Computed values

| formula | space group | system | functional | result |
|---|---|---|---|---|
| TaNbN2 | P-6m2, no. 187 | 2 + 2 superlattice | DFT-r2SCAN | calculated energy gap 0.0 eV |
| rock-salt ZrC | - | +3% biaxial strain in the (001) plane | DFT (LDA) | lowest zone-center optical phonon frequency (negative if imaginary) 360.8 cm^-1 |